First-principles data

r2SCAN+rVV10 predicts that a top In atom (originally bonded to 3 O and 3 F) carrying 1 N2H4 on fluorinated bixbyite In<sub>2</sub>O<sub>3</sub>(111) with 3.4 F/nm² (periodic surface cell, 1.78 nm² in area) (remark: a state may be metastable) has a net Bader charge on the In atom of 1.94 e, a net Bader charge of all ligands of 0.20 e, an outward movement of the In atom of 0.21 Å, a minimum In-surface bond length of 2.12 Å and a N<sub>b</sub>(In–surface), remaining of 6.